rev-vdW-DF2//r2SCAN+rVV10 predicts that tetrakis(dimethylamido)hafnium adsorbed on a full inhibitor layer of HCOOH (bound by HCOOH + NH2* → CHO2* + NH3; 4.3 per nm²) on a-Si₃N₄ surface bearing 4.3 NH₂ groups and 4.3 NH groups per nm² (in-plane cell area 1.16 nm²) (remark: not checked against measurements; one patch of a glass that a learned potential made; the slab has a lower form) has a molecular adsorption energy, E(surface + molecule) − E(surface) − E(molecule) of -0.87 eV.

optB88-vdW//r2SCAN+rVV10 gives bis(diethylamino)silane adsorbed on a full inhibitor layer of aniline (bound by aniline → C6H6N* + ½ H2; 2.6 per nm²) on clean Mo(110) surface (in-plane cell area 1.54 nm²) (remark: not checked against measurements) a molecular adsorption energy, E(surface + molecule) − E(surface) − E(molecule) of -0.92 eV.

rev-vdW-DF2//r2SCAN+rVV10 gives HfCl4 adsorbed on a full inhibitor layer of butylphosphonic acid (bound by BuPO3H2 + OH* → PC4H10O3* + H2O; 3.4 per nm²) on amorphous TiO₂ with 4.1 OH per 100 Å² of surface (in-plane cell area 1.46 nm²) (remark: not checked against measurements; one patch of a glass that a learned potential made) a molecular adsorption energy, E(surface + molecule) − E(surface) − E(molecule) of -1.29 eV.

optB88-vdW//r2SCAN+rVV10 predicts that tetrakis(dimethylamido)hafnium adsorbed on 0.50 ML O/W(110) in the (2×1) phase (3-fold hollow sites) (in-plane cell area 1.13 nm²) (remark: not checked against measurements; the adsorbed molecule has a nearly broken bond) has a molecular adsorption energy, E(surface + molecule) − E(surface) − E(molecule) of -2.71 eV.

HSE06-D3(BJ)//r2SCAN+rVV10 predicts that bis(cyclopentadienyl)dihydridomolybdenum adsorbed on a full inhibitor layer of acetylacetone (enol) (bound by Hacac + OH* → C5H7O2* + H2O; 3.6 per nm²) on amorphous Al₂O₃ with 7.2 OH per 100 Å² of surface (in-plane cell area 1.11 nm²) (remark: not checked against measurements; one patch of a glass that a learned potential made; the slab has a lower form) has a molecular adsorption energy, E(surface + molecule) − E(surface) − E(molecule) of -0.67 eV.

r2SCAN+rVV10 predicts that MoCl5 adsorbed on a full inhibitor layer of butanethiol (bound by BuSH → C4H9S* + H*; 0.8 per nm²) on clean a-HfO₂ surface (in-plane cell area 1.19 nm²) (remark: not checked against measurements; includes a rearrangement of the surface; one patch of a glass that a learned potential made) has a molecular adsorption energy, E(surface + molecule) − E(surface) − E(molecule) of -2.77 eV.

rev-vdW-DF2//r2SCAN+rVV10 predicts that benzoic acid adsorbed on clean Cu(111) surface (in-plane cell area 0.88 nm²) (remark: this method missed its lab check on desorption) has a molecular adsorption energy, E(surface + molecule) − E(surface) − E(molecule) of -0.67 eV.

r2SCAN+rVV10 predicts that H2 adsorbed on a full inhibitor layer of ethanol (bound by EtOH → C2H5O* + ½ H2; 5.7 per nm²) on clean Ru(0001) surface (in-plane cell area 1.57 nm²) (remark: this method missed its lab check on layers' densities and losses; includes a rearrangement of the surface; the adsorbed molecule has a nearly broken bond) has a molecular adsorption energy, E(surface + molecule) − E(surface) − E(molecule) of -0.25 eV.

optB88-vdW//r2SCAN+rVV10 predicts that H2 adsorbed on a full inhibitor layer of acetic acid (bound by AcOH + OH* → C2H3O2* + H2O; 4.5 per nm²) on hydroxylated monoclinic ZrO₂ (1̄11) surface with a bridging OH density of 4.5 nm⁻² (in-plane cell area 1.33 nm²) (remark: r2SCAN+rVV10 missed its lab check on layers' densities and losses) has a molecular adsorption energy, E(surface + molecule) − E(surface) − E(molecule) of -0.23 eV.

rev-vdW-DF2//r2SCAN+rVV10 gives diethyl disulfide adsorbed on amorphous SiO₂ with 4.1 OH per 100 Å² of surface (in-plane cell area 1.45 nm²) (remark: not checked against measurements; one patch of a glass that a learned potential made; the slab has a lower form) a molecular adsorption energy, E(surface + molecule) − E(surface) − E(molecule) of -1.01 eV.

optB88-vdW//r2SCAN+rVV10 predicts that MoCl5 adsorbed on NiAl (110), bare (in-plane cell area 0.92 nm²) (remark: not checked against measurements) has a molecular adsorption energy, E(surface + molecule) − E(surface) − E(molecule) of -3.23 eV.

optB88-vdW//r2SCAN+rVV10 predicts that Mo(C6H6)2 adsorbed on a full inhibitor layer of acetic acid (bound by AcOH → C2H3O2* + ½ H2; 5.6 per nm²) on TiN (100), bare (in-plane cell area 1.78 nm²) (remark: not checked against measurements; a structure isn't fully relaxed) has a molecular adsorption energy, E(surface + molecule) − E(surface) − E(molecule) of -0.68 eV.

rev-vdW-DF2//r2SCAN+rVV10 gives methoxo(methyl)bis(methylcyclopentadienyl)hafnium adsorbed on native copper oxide modeled as Cu₂O(100) with 5.6 bridging OH nm⁻² (in-plane cell area 1.43 nm²) (remark: not checked against measurements) a molecular adsorption energy, E(surface + molecule) − E(surface) − E(molecule) of -0.93 eV.

optB88-vdW//r2SCAN+rVV10 gives MoCl5 adsorbed on bare WC(0001), ending in W (0.88 nm² cell) (remark: not checked against measurements; a lower, reacted state exists; the adsorbed molecule has a nearly broken bond) a molecular adsorption energy, E(surface + molecule) − E(surface) − E(molecule) of -5.84 eV.

HSE06-D3(BJ)//r2SCAN+rVV10 predicts that MoCl5 adsorbed on a full inhibitor layer of butylphosphonic acid (bound by BuPO3H2 + OH* → PC4H10O3* + H2O; 4.7 per nm²), less one molecule per cell, on amorphous Ta₂O₅ with 4.7 OH per 100 Å² of surface (in-plane cell area 1.27 nm²) (remark: not checked against measurements; includes a rearrangement of the surface; one patch of a glass that a learned potential made; the reference layer relaxed to a lower form; the slab has a lower form) has a molecular adsorption energy, E(surface + molecule) − E(surface) − E(molecule) of -1.31 eV.

optB88-vdW//r2SCAN+rVV10 gives tricarbonyl(trimethylenemethane)ruthenium adsorbed on a full inhibitor layer of bis(dimethylamino)dimethylsilane (bound by SiMe2(NMe2)2 → SiC6H17N2* + ½ H2; 0.7 per nm²) on clean Co(0001) surface (in-plane cell area 1.47 nm²) (remark: not checked against measurements) a molecular adsorption energy, E(surface + molecule) − E(surface) − E(molecule) of -1.90 eV.